Simulation summary

LDA run on NbMo [Imma] finished: formation enthalpy = -0.1 eV atom⁻¹
r2SCAN+D3(BJ) run on Bi2TeSe2 [C2/m] finished: formation enthalpy = -0.4 eV atom⁻¹ [observed: Bi2TeSe2 (R-3m): formation enthalpy = -128 kJ/mol]
vdW-DF2 run on Mn3Si (trimanganese silicide) [P6_3/mmc] (remark: not the ground state) finished: formation enthalpy = -0.1 eV atom⁻¹ [observed: Mn3Si (Fm-3m): formation enthalpy = -137 kJ/mol, or -0.356 eV/atom (298 K)]
r²SCAN run on Mg3Zr2TiN6 [C2/m] finished: formation enthalpy = -1.6 eV atom⁻¹
LDA run on V3TaRu2 [P4/mmm] finished: formation enthalpy = -0.2 eV atom⁻¹
LDA run on CaNi2SiAs [I4mm] finished: formation enthalpy = -0.8 eV atom⁻¹
PBEsol run on SrPt2Zn3 [P6/mmm] finished: formation enthalpy = -0.6 eV atom⁻¹
MACE-MPA-0 (machine-learned potential) run on CaMgTl2Br3Cl3 [P1] finished: formation enthalpy = -1.7 eV atom⁻¹